First-principles data

Q: What does B3LYP give for K2ZnGeCl6 (R3) (-1.5% biaxial strain in the (10-10) plane)?
A: The atomic volume is 35.0 Å3/atom.

Task: estimate the HSE result for B1 In1 N1 P1 (#160) (at 15 GPa).
Answer: atomic volume 12.6 Å3/atom

Task: estimate the LDA result for Al1 Ga2 Zr6 (#189).
Answer: atomic volume 19.7 Å3/atom

Q: What does HSE give for Br3 Hg3 N1 (#6)?
A: The atomic volume is 27.8 Å3/atom.

Task: estimate the LDA result for MgTlF$_3$ fluoroperovskite.
Answer: atomic volume 12.8 Å3/atom

Q: What does r2SCAN+SOC give for Hg2SeTe (P3m1)?
A: The atomic volume is 32.2 Å3/atom.

Q: What does LDA give for Mg2ZnC3N6 (C2/m) (at 16 GPa)?
A: The atomic volume is 9.1 Å3/atom.

Q: What does r²SCAN give for Al4 As2 In1 P3 (#44)?
A: The atomic volume is 22.4 Å3/atom.